Simulation summary

* ML GeSe (structure type: SnS), at -2% strain along the zigzag axis with the other axis held, relaxed from a polar start: DFT (PBEsol) (remark: not checked against measurements) lattice constant along the armchair axis 4.071 Å, lattice constant along the zigzag axis 3.864 Å, thickness between its outer atomic planes 2.66 Å, polar displacement of the metals along the armchair axis 0.233 Å, in-plane 2D polarization 294 pC/m, effective charge of a metal atom over its polar displacement 6.2 e
* single-layer SnS with the SnS structure, at +2% strain along the armchair axis with the other axis held, relaxed from a polar start: r2SCAN+rVV10 (remark: not checked against measurements) lattice constant along the armchair axis 4.423 Å, lattice constant along the zigzag axis 3.965 Å, thickness between its outer atomic planes 2.94 Å, polar displacement of the metals along the armchair axis 0.476 Å, in-plane 2D polarization 366 pC/m, effective charge of a metal atom over its polar displacement 4.2 e
* ML SnSe (structure type: SnS), at +4% strain along the armchair axis with the other axis held, relaxed from a polar start: DFT-LDA (remark: not checked against measurements) lattice constant along the armchair axis 4.365 Å, lattice constant along the zigzag axis 4.198 Å, thickness between its outer atomic planes 2.70 Å, polar displacement of the metals along the armchair axis 0.232 Å, in-plane 2D polarization 218 pC/m, effective charge of a metal atom over its polar displacement 5.4 e
* ML GeS (structure type: SnS), at -2% biaxial strain, relaxed from a polar start: r2SCAN meta-GGA (remark: not checked against measurements) lattice constant along the armchair axis 4.596 Å, lattice constant along the zigzag axis 3.465 Å, thickness between its outer atomic planes 2.62 Å, polar displacement of the metals along the armchair axis 0.682 Å, in-plane 2D polarization 570 pC/m, effective charge of a metal atom over its polar displacement 4.2 e
* ML SnTe (structure type: SnS), at +4% biaxial strain, relaxed from a polar start: DFT-LDA (remark: not checked against measurements) lattice constant along the armchair axis 4.613 Å, lattice constant along the zigzag axis 4.613 Å, thickness between its outer atomic planes 3.00 Å, polar displacement of the metals along the armchair axis 0.253 Å, in-plane 2D polarization 219 pC/m, effective charge of a metal atom over its polar displacement 5.7 e